Calculated properties

According to DFT (LDA), Au replacing Pt (AuPt) (next to 2 Ag and 10 Pt) in Ag3Pt13 (space group P-6m2, No. 187) (1 in every 26 substituted) has a D(E) averaged from about 0.4 eV below to about 0.4 eV above EF of 1.071 states/eV per atom.
At the DFT (LDA) level, BIBO (B3BiO6) (remark: doubtful: it includes the strain energy of another functional's geometry) shows an E_form of -2.44 eV atom⁻¹.
At the r2SCAN+D3(BJ) level, the (11-20) surface of Cd2In2O5 (space group R3m) (5.3 Å film) (remark: doubtful: it includes the strain energy of another functional's geometry) shows a surface formation energy of 1.18 J m-2.
At the MACE-MPA-0 (machine-learned potential) level, BaLa2MgO5 (space group Immm, No. 71) shows an E_form of -3.20 eV atom⁻¹.
According to DFT-r2SCAN, neutral interstitial N (N_i) in Bi5PtSr8 (space group I-4, No. 82) (vs. pure elements, 28 atoms/cell) has a formation enthalpy of 0.05 eV.
According to DFT-HSE06, a (110)-oriented Al5Co4Ni surface (space group P4/mmm, No. 123) (4.0 Å thick film) has a workfunction of 4.66 eV.
At the BEEF-vdW level, a neutral vacant Br site (VBr) (4-fold site) in Br4CdNa2 (space group Cmmm, No. 65) (vs. pure elements, 28 atoms/cell) (remark: doubtful: it includes the strain energy of another functional's geometry) shows a formation enthalpy of 3.23 eV.
At the DFT (LDA) level, a neutral Ca antisite on the Mg site (CaMg) (next to 2 Ca and 10 Mg) in CaMg14Zr (space group P-6m2, No. 187) (vs. pure elements, 32 atoms/cell) (remark: doubtful: it includes the strain energy of another functional's geometry) shows a formation enthalpy of 0.13 eV.
At the vdW-DF2 level, Cr5V4 (space group C2/m, No. 12) shows an E_form of -0.08 eV atom⁻¹.
At the DFT-PBEsol level, a neutral vacant Zn site (VZn) (site 2 of 2) in HgMgS3Zn (space group P3m1, No. 156) (vs. pure elements, 48 atoms/cell) shows a formation enthalpy of 3.82 eV.
At the DFT-HSE06 level, a neutral Ga vacancy (site 3 of 3) in Sc4PdGa3 (space group Pmm2) (32-atom cell, from the pure elements) (remark: doubtful: it includes the strain energy of another functional's geometry) shows a formation enthalpy of 2.13 eV.
At the TM level, Ti3Sn (space group Pm-3m) shows a D(E) averaged from about 0.4 eV below to about 0.4 eV above EF of 1.461 states/eV per atom.